First-principles data

Formula & Symmetry & Method & Result \\
\hline
NiTaO4 & I41md & r2SCAN+U & electron band mass 5.40 m_e \\
ZrNbPt4 & C2/m & DFT (r2SCAN) & D(E_F) with spin-orbit interaction 0.32 per eV per atom; cohesive energy per atom with spin-orbit coupling (SOC) 6.32 eV/atom \\